Calculated properties

Calculations on intermediate IM2 in the Si-Ge bond-breaking reaction of OH⁻(aq) with the SiGe model cluster SiH2(GeH3)-GeH3 (2 further explicit waters, etchant at 1 mol/L, associative path; at this point: with the bond broken and a new group on the center) with ωB97M-V/SMD//B3LYP-D4 yield an intrinsic atomic orbital partial charge on the central silicon atom of 0.88 e, an IAO charge on the leaving Ge of -0.37 e and a Wiberg bond index of the newly formed Si–O bond of 0.74.